Simulation summary

crystal & symmetry & system & functional & remark & net magnetic moment μ [Bohr magnetons per atom] \\
\hline
Mg$_{3}$Sc$_{4}$Rh & P4/mmm, No. 123 & (110) facet, film 6.9 angstroms in thickness & PBEsol & doubtful & 0.03 \\
Co2Ni8Zn & C2/m & - & HSE06 & - & 0.89 \\